Simulation summary

monoclinic HfTaSi<sub>2</sub>CGe<sub>3</sub> in Cm, #8 by r²SCAN → mean distance between the tantalum site and the 2 closest atoms 2.079 Å